Bi4Ba3Li4 [C2/m], neutral Li_i defect, 33-atom supercell
functional: DFT (r2SCAN)
DOS near EF (about ±0.4 eV): 0.101 states/eV per atom

Ga2InZr2 [P4/mbm], neutral Va_Zr defect, 30-atom supercell
functional: r2SCAN+SOC
DOS near EF (about ±0.4 eV): 0.409 states/eV per atom

Mo3TiS2Te6 [P3m1]
functional: DFT (LDA)
DOS near EF (about ±0.4 eV): 0.317 states/eV per atom

triiron aluminide (Fe3Al) [I4/mmm], Pb_Al defect, substituted fraction x = 1/8
functional: BEEF-vdW
DOS near EF (about ±0.4 eV): 0.887 states/eV per atom
spin polarization near the Fermi level: -40.31 %
cell spin magnetic moment: 48.28 μ_B
max. atomic spin moment ms: 2.423 μ_B

Ta2Hf2C3 [R3m], neutral Va_Ta defect (3-fold site), 28-atom supercell
functional: DFT (r2SCAN)
remark: doubtful: the average over energy may be far from the value at the Fermi level itself, and can even change the other way
DOS near EF (about ±0.4 eV): 0.355 states/eV per atom

CoZrScGe2 [C2/m]
functional: DFT-PBEsol
DOS near EF (about ±0.4 eV): 0.617 states/eV per atom

AlZr3C [Cmcm], neutral Va_C defect, 30-atom supercell
functional: DFT-PBEsol
DOS near EF (about ±0.4 eV): 0.792 states/eV per atom

Hf2S3 [R-3], neutral Va_S defect, 30-atom supercell
functional: DFT-PBEsol
remark: doubtful: it relaxed to a cell whose proportions differ from the given one's by over 8%
DOS near EF (about ±0.4 eV): 0.392 states/eV per atom

Ga2PdPt3Y2 [P3m1]
functional: r2SCAN+SOC
DOS near EF (about ±0.4 eV): 0.471 states/eV per atom

LaZnSi [P63/mmc], neutral La vacancy, 24-atom cell
functional: DFT (r2SCAN)
DOS near EF (about ±0.4 eV): 0.496 states/eV per atom

InTi2ScC [P4/mmm], neutral C_i defect, 30-atom supercell
functional: DFT (r2SCAN)
DOS near EF (about ±0.4 eV): 0.574 states/eV per atom

Si7C3Ge4 [P1]
functional: HISS
DOS near EF (about ±0.4 eV): 0.026 states/eV per atom

Ti3NiS6 [P-31c]
functional: GFN1-xTB (tight binding)
DOS near EF (about ±0.4 eV): 1.987 states/eV per atom

Al2CuSe4 [P-42m], P_Se defect, substituted fraction x = 1/16
functional: r2SCAN-L
DOS near EF (about ±0.4 eV): 0.464 states/eV per atom

D0c AlPt3
functional: rev-vdW-DF2
DOS near EF (about ±0.4 eV): 0.503 states/eV per atom

PdAgZn2 [P4/mmm]
functional: DFT-PBEsol
DOS near EF (about ±0.4 eV): 0.319 states/eV per atom